DFT results

r2SCAN meta-GGA run on AcVO4 in No. 33 finished: average volume per atom = 14.3 Å³ per atom
r2SCAN meta-GGA run on MgMo3B8 in C2/m finished: rigidity modulus = 193 GPa, Young's modulus = 465 GPa
r2SCAN, against HSE06's band edges run on AcWO4Cl in No. 12, vacant Cl site finished: donor level below the CBM = 0.81 eV, distance of the deepest charge transition level from the closer band edge = 0.81 eV
r2SCAN meta-GGA run on CsCl-type NiBe finished: calculated density = 6.48 g cm⁻³, E_coh per atom = 4.69 eV/atom, density of states at the Fermi energy = 0.535 per eV per atom; vs lab value: density = 6.252 g/cm³ (X-ray density)
r2SCAN+rVV10 run on GdSnI8O23Cl in No. 1 finished: calculated density = 5.08 g cm⁻³, decomposition energy (negative if stable) = 45 meV/atom, E_coh per atom = 3.24 eV/atom
r2SCAN meta-GGA run on Al2BN3 in Cmc21, (310) surface finished: γ_surf = 2.00 J m⁻²
r2SCAN+U run on CaNi3O6 in No. 176 finished: calculated density = 4.44 g cm⁻³, decomposition energy (negative if stable) = 11 meV/atom
r2SCAN+rVV10 run on Cs2SnTe3 in No. 64 finished: bulk elastic modulus = 16 GPa
DD-r2SCANH with spin-orbit coupling run on ZnSiTeO6 in No. 102 finished: theoretical band gap = 4.39 eV
HSE06 hybrid DFT run on MgZr4Pt4Au2Pb4Sn in No. 82 finished: theoretical band gap = 0.37 eV
r2SCAN meta-GGA run on Na2TbAu2Te4(112) surface in No. 12 finished: γ_surf = 0.26 J m⁻²
r2SCAN meta-GGA run on AlTiAsO6 in No. 150 finished: average volume per atom = 9.4 Å³ per atom
r2SCAN meta-GGA run on Ni6IrZn3Al2 in No. 1 finished: formation energy = -0.38 eV/atom
r2SCAN meta-GGA run on AlV2O4 in No. 74 finished: largest atomic magnetic moment = 1.83 μB, μ_0M = 0.00 T, modulus of the electron spin polarization P(E_F) = 0.00 %, ferromagnetic stabilization energy relative to the lowest competing magnetic order = -175 meV per magnetic atom
r2SCAN meta-GGA run on IrPd2Al2Bi in No. 129 finished: formation energy = -0.73 eV/atom
r2SCAN meta-GGA run on Cu6Zn7Al4Se16 in No. 1 finished: bulk elastic modulus = 68 GPa